Calculated properties

Task: estimate the r2SCAN+rVV10 result for ScAcK2Te4 (space group P2/m).
Answer: mean Bader basin volume (K) 22.8 Å³, mean Bader basin volume (Sc) 12.8 Å³, mean Bader basin volume (Ac) 26.9 Å³ and mean Bader basin volume (Te) 51.9 Å³

Q: What does DFT-r2SCAN give for La2Pd3AuSn2 (space group P3m1)?
A: The nearest neighbours (Pd–Sn) is 2.76 Å, the nearest neighbours (Au–Sn) is 2.95 Å and the nearest neighbours (La–Pd) is 2.97 Å.

Task: estimate the DFT-r2SCAN result for GaPt2CaGe (space group P4/nmm).
Answer: quadrupole coupling size (Ga) 24.4 MHz, highest NQR line (Ga) 12.2 MHz, field gradient Vzz (Ge) -7.83 ×10²¹ V/m², field gradient's asymmetry (Ge) 0.00, quadrupole coupling size (Ge) 37.1 MHz and highest NQR line (Ge) 6.19 MHz

Q: What does DFT-r2SCAN give for LaBaSi2 (space group Cmcm)?
A: The electrons per atom (filled shells, Ba 5p) is 5.9, the band centre from the Fermi level (filled shells, Ba 5p) is -14.07 eV, the electrons per atom (filled shells, La 5d) is 2.4, the band centre from the Fermi level (filled shells, La 5d) is -2.10 eV, the electrons per atom (filled shells, La 4f) is 0.1 and the band centre from the Fermi level (filled shells, La 4f) is -1.86 eV.

Q: What does r2SCAN+rVV10 give for silver(I) carbonate (Ag2CO3) (space group C2/c)?
A: The distance to the next valence band is 0.84 eV.

Task: estimate the DFT-r2SCAN result for Al2Fe (space group Cmcm).
Answer: formation energy -0.19 eV per atom
Experimentally, Al2Fe (P-1) has a formation enthalpy of -81.46 kJ/mol, or -0.2814 eV/atom (298 K).

Task: estimate the DFT-r2SCAN result for NiMg4Y (space group Pmma).
Answer: states at the Fermi level per eV per atom of its element (Y 4d) 1.15 and states at the Fermi level per eV per atom of its element (Ni 3d) 0.45

Task: estimate the DFT-HSE06 result for Ga2Pt2NbTa (space group Pm).
Answer: computed least direct gap 1.26 eV, computed band gap with spin-orbit coupling 1.14 eV and computed least direct gap with spin-orbit coupling 1.14 eV

Task: estimate the r2SCAN+rVV10 result for C24H22O4 (space group P-1).
Answer: electrons per atom (filled shells, C 2p) 2.8, band centre from the valence band top (filled shells, C 2p) -4.70 eV, electrons per atom (filled shells, H 1s) 0.7, band centre from the valence band top (filled shells, H 1s) -5.34 eV, electrons per atom (filled shells, O 2p) 4.5 and band centre from the valence band top (filled shells, O 2p) -3.72 eV

Task: estimate the DFT-r2SCAN result for AgPd9Mn2 (space group P4/mmm).
Answer: mean Bader basin volume (Mn) 10.8 Å³, mean Bader basin volume (Pd) 16.0 Å³ and mean Bader basin volume (Ag) 14.9 Å³

Task: estimate the r2SCAN+rVV10 result for C15H11ClO2 (space group P-1).
Answer: elastic constant (C45) -0.7 GPa, elastic constant (C46) -0.5 GPa and elastic constant (C56) 0.2 GPa

Task: estimate the r2SCAN+rVV10 result for (H3O)2SnF6·2H2O (space group P21/c).
Answer: volume 10.0 Å³ per atom